Computed values

Compound; Case; Method; Remark; Result
SiH2I2 on Ni/Si-terminated NiSi(111) with 2.6 preadsorbed Si atoms per nm²; surface cell area 1.16 nm²; r2SCAN+rVV10//rev-vdW-DF2; the same calculation in rev-vdW-DF2 missed its lab check on clean surfaces; energy of adsorption (negative = exothermic) -0.61 eV
Ru(acac)2(CO)2 adsorbed on Ru(0001); acac: acetylacetonate; RPBE//rev-vdW-DF2; the same calculation in rev-vdW-DF2 missed its lab check; "energy of adsorption (negative = exothermic) 0.52 eV; formation energy taking Ru(s), CH4(g), H2O(g) and H2(g) as the reference states 16.98 eV"
GaMe3 adsorbed on Si(100)-(2×1), with one OH and one H on each dimer, and every OH on the same side of the row; not dissociated, surface concentration 0.85E14 cm-2; RPBE-D3//r2SCAN+rVV10; not checked against measurements; adsorption energy, defined as E(adsorbate/surface) − E(surface) − E(free adsorbate) -0.66 eV
SiH2(NMe2)2 adsorbed on bare anatase TiO2(101); not dissociated, surface concentration 0.86E14 cm-2; RPBE-D3//r2SCAN+rVV10; "not checked against measurements; partly dissociated, with a bond stretched by over 18%"; adsorption energy, defined as E(adsorbate/surface) − E(surface) − E(free adsorbate) -1.37 eV
SiCl4 on clean hexagonal La2O3(0001); not dissociated, surface concentration 0.83E14 cm-2; HSE06-D3//r2SCAN+rVV10; "not checked against measurements; at best metastable, as a reacted form is lower in r2SCAN+rVV10"; adsorption energy, defined as E(adsorbate/surface) − E(surface) − E(free adsorbate) -2.22 eV
InCl3 adsorbed on bare α-Al2O3(0001); coverage 0.73 per nm², intact; r2SCAN+rVV10; "not checked against measurements; counts from the monomer, though the vapour can be largely dimers"; adsorption energy, defined as E(adsorbate/surface) − E(surface) − E(free adsorbate) -5.04 eV
MoO2Cl2 on the clean bixbyite Y2O3(111) surface; not dissociated, surface concentration 0.52E14 cm-2; HSE06-D3//r2SCAN+rVV10; "not checked against measurements; partly dissociated, with a bond stretched by over 18%; at best metastable, as a reacted form is lower in r2SCAN+rVV10"; adsorption energy, defined as E(adsorbate/surface) − E(surface) − E(free adsorbate) -3.50 eV
adsorbed CO2 on β-phase Mo2N(001) with a mixed Mo–N termination; -; r2SCAN+rVV10//rev-vdW-DF2; the same calculation in rev-vdW-DF2 missed its lab check; "energy of adsorption (negative = exothermic) -2.20 eV; formation energy w.r.t. H2O(g) + CH4(g) + H2(g) 0.13 eV"
atomic hydrogen on the bare MgO(100) surface; coverage of 0.71 × 10¹⁴ cm⁻²; r2SCAN+rVV10; not checked against measurements; "adsorption energy, defined as E(adsorbate/surface) − E(surface) − E(free adsorbate) -0.67 eV; E_ads (vs. ½ H2) 1.66 eV"
H2O adsorbed on α-quartz SiO2(0001) with 9.7 geminal silanols per nm²; coverage 0.70 per nm², intact; r2SCAN+rVV10; this method missed its lab check; adsorption energy, defined as E(adsorbate/surface) − E(surface) − E(free adsorbate) -0.53 eV
SiH3Cl on the mixed cobalt/silicon-terminated CoSi2 (110) surface; -; RPBE//rev-vdW-DF2; "the same calculation in rev-vdW-DF2 missed its lab check; some starts fell apart, so it may be short-lived"; "energy of adsorption (negative = exothermic) 0.16 eV; formation energy w.r.t. SiH4(g) + HCl(g) + H2(g) -0.52 eV"
SiH4 adsorbed on fluorinated monoclinic ZrO2(001), with 7.5 bridging F per nm²; coverage 0.93 per nm², intact; ωB97M-V//r2SCAN+rVV10; not checked against measurements; adsorption energy, defined as E(adsorbate/surface) − E(surface) − E(free adsorbate) -0.45 eV